compound	space group	case	theory	remark	result
RuO2	P42/mnm	rutile-type structure, in tension along [100], other stresses relaxed	r²SCAN	run without spin, though a magnetic state lies lower at the highest stress; past the first instability in r2SCAN	d(Ru–O) of the most stretched bond at tensile strain ε = 32.5% 2.262 Å
rutile GeO₂	#136	Alᵢ center, q = +3	PBEsol	-	on-site IFC of Al (softest axis) 10.6 eV/Å²; on-site IFC of Al (intermediate axis) 20.4 eV/Å²; on-site spring constant k_max of aluminum in the direction of greatest stiffness 44.7 eV/Å²
Ba- and Nb-codoped o-HfO₂ (Pca2₁), Ba at 3.12% and Nb at 6.25% of the cation sublattice	-	σ = 0, one Hf₂₉Nb₂BaO₆₄ SQS supercell, coherent polarization reversal with polar/spacer layer exchange	PBEsol	the same calculation in r2SCAN+rVV10 missed its lab check; another path to the same state is lower; real films switch at far lower fields	homogeneous-switching coercive field from the path's steepest slope, forward 13.8 MV/cm; intrinsic coercive field from the maximum slope of the switching path, backward 11.2 MV/cm
the reaction SiH3N(CH3)2* → N(CH3)2* + SiH3* on Si-terminated MnP-type RhSi(011) (axes b < a < c) precovered with 7.6 Cl per nm²	-	1.58 nm² cell	RPBE//rev-vdW-DF2	any barrier to entering the layer is left out	E_TS relative to the gas-phase reactant 1.81 eV